When Ni(PF3)3 + CH3CH2I → Ni(C2H5)I(PF3)3 (gas phase, oxidative addition) is calculated with ωB97X-D3(BJ), the Hirshfeld partial charge on the Ni atom of the first reactant is -0.19 e, the C–I bond length (reacting bond, second reactant) is 2.13 Å, the Mayer bond order (MBO) of the reactive C–I bond in the second reactant is 1.03 and the partial atomic charge (Hirshfeld) on the reacting carbon of the second reactant is -0.08 e.